Task: estimate the r2SCAN+rVV10 result for a Br substitutional on S in rhombohedral MoS2 (on the 3a site with 3 Mo neighbours at a mean 2.40 Å).
Answer: net atomic charge of Br from Bader analysis, defect charge state +1 -0.34 e, net atomic charge of Br from Bader analysis, defect charge state 0 -0.39 e and net atomic charge of Br from Bader analysis, defect charge state -1 -0.44 e